Calculated properties

burnt lime (CaO), (110) slab, CaO-terminated, with CaO beneath, from the bulk band edges by HSE06 -> electron affinity χ -0.30 eV [measured: CaO (Fm-3m): electron affinity 1 eV]
trigonal Ge3Te2Se(10-10) surface (P3m1), terminated by half a layer of GeTe, with GeTe beneath, from the bulk band edges by r2SCAN+rVV10 -> electron affinity χ 4.19 eV
monoclinic CaP4(001) surface (P2_1/c), terminated by half a layer of P, with Ca beneath, from the bulk band edges by r²SCAN -> electron affinity χ 3.03 eV
Sr3CaMnO6 (R-3c), (11-20) surface, ending in 2 Sr over 2 O, from the bulk band edges by HSE06 -> electron affinity χ 0.40 eV
Cu2CdSnSe2S2 (Fmm2), (010) surface, ending in CdSnSe2 over S, from the bulk band edges by HSE06 -> electron affinity χ 4.78 eV
Cs2S2O6 (P63mc), (10-10) surface, ending in half a plane of Cs over O, from the bulk band edges by r²SCAN -> electron affinity χ -0.20 eV
monoclinic CaFe2Si4O12(11-1) surface (C2), terminated by Ca0.5O (out of CaO), with Si beneath, from the bulk band edges by HSE06 -> electron affinity χ 4.12 eV
orthorhombic Sn2(BF4)F3(100) surface (Pnma), terminated by 2 F, with SnB, F, 2 F, F and F beneath, from the bulk band edges by HSE06 -> electron affinity χ 2.27 eV
Cd2GeAs4 (Pnma), (100) surface, ending in As over Cd2As, from the bulk band edges by r²SCAN -> electron affinity χ 4.51 eV
VSiO3 (C2/c), (010) surface, ending in VO2 over VSi2O2, from the bulk band edges by HSE06 -> electron affinity χ 1.20 eV
Ca4Ta2O9 (P21/c), (001) surface, ending in half a plane of Ca over O, from the bulk band edges by r²SCAN -> electron affinity χ -0.19 eV
SrAlNbO5 (C2/c), (110) surface, ending in Sr over O, from the bulk band edges by HSE06 -> electron affinity χ 0.31 eV
type-I clathrate elemental silicon(110) surface, terminated by 2 Si, with 2 Si, Si and Si beneath, from the bulk band edges by r²SCAN -> electron affinity χ 3.93 eV [measured: Si (diamond, Fd-3m): electron affinity 4.01 eV (298 K)]
hexagonal Ba3(BO3)P(11-24) surface (P6_3/mmc), O-terminated, with Ba beneath, from the bulk band edges by HSE06 (remark: The ionisation energy lies outside the usual range, so it may be wrong) -> electron affinity χ -0.32 eV
BaVS3 (Cmc21), (010) surface, ending in S over Ba, from the bulk band edges by HSE06 -> electron affinity χ 2.92 eV
trigonal manganous ferrocyanide (Mn2Fe(CN)6) (P-31m), (10-10) slab, terminated by 2 N, with Mn beneath, from the bulk band edges by r²SCAN -> electron affinity χ 2.80 eV
monoclinic Ca3Si2P4(100) surface (P2_1/c), terminated by Ca (out of CaSi), with half a layer of P, Si, 2 Ca, Si (out of CaSi) and P beneath, from the bulk band edges by HSE06 -> electron affinity χ 0.47 eV
Zn3P2S8 (P-4n2), (001) surface, ending in half a plane of Zn over Zn and 2 S, from the bulk band edges by HSE06 -> electron affinity χ 3.89 eV
monoclinic Mg5NiO6(111) surface (C2/m), Mg2O2-terminated, with MgNiO2 beneath, from the bulk band edges by r2SCAN+U -> electron affinity χ 0.87 eV
matlockite-type barium chlorofluoride(100) surface, BaClF-terminated, with BaClF beneath, from the bulk band edges by HSE06 -> electron affinity χ 0.21 eV
orthorhombic antimony dioxide (SbO2) (Pnna), (010) slab, terminated by half a layer of Sb, with O beneath, from the bulk band edges by HSE06 -> electron affinity χ 2.70 eV
orthorhombic AgAsS(101) surface (Pnma), S-terminated, with Ag beneath, from the bulk band edges by HSE06 -> electron affinity χ 4.43 eV
cubic magnesium dinitrate (Mg(NO3)2) (Pa-3), (111) slab, terminated by 3 O, with N3O3 beneath, from the bulk band edges by r²SCAN -> electron affinity χ 4.01 eV
trigonal CaAlSiH(10-10) surface (P3m1), AlH-terminated, with Si beneath, from the bulk band edges by HSE06 -> electron affinity χ 4.69 eV
monoclinic chromium tetraphosphide (CrP4) (C2/c), (13-1) slab, P-terminated, with 2 P beneath, from the bulk band edges by r²SCAN -> electron affinity χ 4.61 eV
monoclinic Sc2Se2S(10-1) surface (C2/m), Sc2Se2S-terminated, with Sc2Se2S beneath, from the bulk band edges by r²SCAN -> electron affinity χ 4.55 eV
MgCdGe2As4 (I-4), (001) surface, ending in half a plane of As over MgGe, from the bulk band edges by r2SCAN+rVV10 -> electron affinity χ 4.48 eV
Cs2Cu3SnF12 (R-3m), (0001) surface, ending in 3 F over 3 Cu, from the bulk band edges by HSE06 -> electron affinity χ 3.52 eV
tetragonal ordered BeSn0.5Si0.5As2(101) surface (I-4), Be-terminated, with As and Sn beneath, from the bulk band edges by HSE06 -> electron affinity χ 4.02 eV
Hf3GeO8 (I-42m), (001) surface, ending in 2 O over HfGe, from the bulk band edges by HSE06 -> electron affinity χ 2.37 eV
orthorhombic ordered Ba0.5Ca0.5O(001) surface (Pnma), O-terminated, with Ca beneath, from the bulk band edges by HSE06 -> electron affinity χ 1.59 eV
Hg2ZnTe3 (Cc), (010) surface, ending in HgZnTe over Te, from the bulk band edges by r2SCAN+rVV10 -> electron affinity χ 4.94 eV